First-principles data

According to HSE06+rVV10 on r²SCAN+rVV10 geometries, Cs/1T-PtS$_{2}$ monolayer with one upper-face S monovacancy (one Cs atom, no substrate) (remark: not checked against measurements) has a permeation barrier through the sheet from the upper side, relative to the adsorption site where the atom lands of 6.69 eV and a penetration barrier from below, relative to the landing site of 6.46 eV. According to DFT (LDA), polar orthorhombic (Pca21) HfO2 with Al on 6.25% of the cation sites and compensating vacancies on 1.56% of the O sites ((111) film at -2% biaxial strain, one quasi-random Hf30Al2O63 cell, single domain, axis 1 the long one and 3 along the polarization as counted from fluorite) (remark: not checked against measurements; the polar phase is strongly distorted) has a substrate-clamped piezoelectric constant d$_{33}$,f in the out-of-plane direction of 5.01 pm/V. According to r²SCAN + a Boltzmann size-effect model, delta-Pd$_{2}$Al$_{3}$ ((10-11) top surface, current along [-12-10], single crystal with fully diffuse surfaces) (remark: not checked against measurements; its bulk resistivity comes from a calculation that missed its lab check) has a square-wire resistivity at 295 K and 5 nm linewidth of 29.9 μΩ·cm, a square-wire resistivity at 295 K and 10 nm linewidth of 17.9 μΩ·cm and a square-wire resistivity at 295 K and 20 nm linewidth of 11.6 μΩ·cm. At the DFT (LDA) level, zinc-blende-type AlN alloyed with Mg and Mo at cation fractions of 25% and 8.33%, respectively (stress-free, one quasi-random Al32Mg12Mo4N48 cell) (remark: the same calculation in HSE06 missed its lab check) shows a calculated band gap (counting any defect levels) of 0.74 eV. At the optB88-vdW//rev-vdW-DF2 level, the reaction Al(hfac)Cl2* → Al(hfac)Cl* + Cl* on Al-terminated θ-CuAl2(001) (hfac: hexafluoroacetylacetonate) (remark: this method puts whole depositions too far uphill) shows an energy change of the surface reaction, each species adsorbed on its own of -0.17 eV. At the PBE0-D3(BJ) level, the gas-phase reaction SnF3Cl → SnF2Cl + F shows a BDE_298 of 432.4 kJ/mol and a ΔrS(298 K, 1 bar) of 149 J/(mol K). At the r²SCAN+SOC + Boltzmann transport with a constant relaxation time level, ZrRuP [Pnma] (r2SCAN structure, axes b < a < c) (remark: the same calculation in r2SCAN missed its lab check on Hall coefficients for a constant mean free path) shows an initial slope dρ_H/dB of the ordinary Hall resistivity for B ∥ a at 295 K (negative if electron-like) of -0.941 ×10⁻¹⁰ m³/C, an ordinary low-field Hall coefficient R$_{H}$ for B ∥ b at 295 K (negative for electrons) of 0.005 ×10⁻¹⁰ m³/C, an ordinary part of the weak-field Hall coefficient at 295 K for H//c (R$_{H}$ < 0 if electron-like) of -0.449 ×10⁻¹⁰ m³/C and a low-field ordinary Hall constant at 295 K, averaged over field directions (positive if hole-like) of -0.462 ×10⁻¹⁰ m³/C. At the HSE06 (partly with r²SCAN force constants) + T-matrix and Boltzmann transport level, Al incorporated on the Hf sublattice (AlHf) in baddeleyite-type HfO$_{2}$ (charge -1, no free-carrier scattering, 1e20 defects/cm³) (remark: the same calculation in r2SCAN missed its lab check on dopants that give free carriers; the host's anharmonic force constants fit less well than usual) shows an average phonon-defect scattering rate at 1.5 THz due to the mass difference only of 0.71 ns⁻¹, an average phonon-defect scattering rate at 2 THz due to the mass difference only of 2.2 ns⁻¹, an average phonon-defect scattering rate at 3 THz due to the mass difference only of 13 ns⁻¹, an average phonon-defect scattering rate at 4 THz due to the mass difference only of 37 ns⁻¹, an average phonon-defect scattering rate at 6 THz due to the mass difference only of 51 ns⁻¹ and an average phonon-defect scattering rate at 8 THz due to the mass difference only of 20 ns⁻¹. According to DFT (r2SCAN), the P63mc phase of ZnO incorporating 2.6×10²¹ Sb atoms per cm³ in place of 6.25% of its Zn atoms (periodic array of neutral dopants, at the undoped r2SCAN lattice, site symmetry 1) (remark: the same calculation in HSE06 missed its lab check; another form is close in energy, and other methods may prefer it) has a change in the electron optical mass on including SOC (rigid bands of the undoped host filled with as many electrons) of 0.0 %. According to DFT-PBEsol, O-deficient, Mg-doped monoclinic ZrO$_{2}$ (P21/c), 3.12% of cation sites holding Mg and 1.56% of O sites empty for charge neutrality (clamped to the polar phase's (001) plane at -2% biaxial strain, in its own lowest orientation, one quasi-random Zr31MgO63 cell) (remark: not checked against measurements) has a ΔE relative to the polar Pca2_1 film of -38.3 meV per formula unit. According to HSE06 ΔSCF on r²SCAN geometries, the Si-As pair (SiGe–AsGe) in diamond-cubic Ge [Fd$\bar{3}$m, cubic] (at the measured lattice, charge +1, atom: Si with 3 Ge at 2.41 Å and 1 As at 2.43 Å, part of the defect) (remark: such values missed their lab check; one k-point can split like atoms by about 0.3 eV; the frozen core may make Si's shifts 10 to 20% too large) has a Si 2p XPS chemical shift vs. Si on the Ge site (q = 0) of 0.61 eV. At the rev-vdW-DF2//r²SCAN+rVV10 level, the etch step (*O)2Si(OH)2 + H2O(g) → (*O)Si(OH)3 + *OH (H2O breaking the Si-O back bond, with a neighbouring group of the surface as the proton's relay) on geminal-silanol-terminated α-quartz SiO$_{2}$(0001) (9.7 OH nm⁻²) (1.44 nm² cell) (remark: r2SCAN+rVV10 missed its lab check on barriers; a higher saddle may lie on the way) shows an intrinsic activation barrier (referenced to the adsorbed reactants) of 1.92 eV, an E(TS) − E(separated reactants) of 1.40 eV and an E$_{a}$,rev of 0.45 eV. According to scalar-relativistic CCSD(T), an isolated neutral Ar–V atom pair (lowest electronic state found, relative to the separate atoms) (remark: not checked against measurements) has a V(r = 1.8 Å) of 3.743 eV, a V(r = 2 Å) of 1.732 eV, a V(r = 2.2 Å) of 0.892 eV, a V(r = 2.4 Å) of 0.544 eV, a V(r = 2.6 Å) of 0.378 eV and a V(r = 2.8 Å) of 0.270 eV. At the HSE06 on r²SCAN geometries level, an O atom (bonded to 2 In and 1 Zn; to 3 In and 1 Zn without the defect; 2.50 Å from the defect) at interstitial H (charge +1; as a hydroxyl; nearest metals Zn at 2.3 Å, Zn at 2.6 Å, Zn at 2.7 Å, In at 2.8 Å and In at 2.8 Å) in amorphous mixed oxide of indium, gallium and zinc in the atomic proportions 4:2:3 (remark: such values missed their lab check; a learned potential made the glass) shows an electric quadrupole coupling constant C_Q of the O-17 nucleus of -1.92 MHz. According to r²SCAN+rVV10, the etch step (*N)2(*NH)SiF + HF(g) + HF(g) → (*N)2SiF2···*NH2 + HF(g) (HF adding across the Si-N back bond (to *NH), with a second HF as the proton's relay) on β-Si3N4(0001) with 6.0 F and 6.0 NH per nm² (1.50 nm² cell) (remark: one edge is a state of the slab's back) has a slab valence band maximum (VBM) including surface states, relative to vacuum, before reaction of -6.26 eV, a vacuum-aligned LUMO level of the starting slab of -1.67 eV and a vacuum-aligned highest occupied level of the product slab, free of gaseous products of -6.47 eV. According to ωB97M-V//ωB97X-D3(BJ), the dissociative (e,2e) ionization of gas-phase Te(SH) to Te⁺ and neutral SH (remark: not checked against measurements) has a thermodynamic threshold energy at 0 K of 11.26 eV.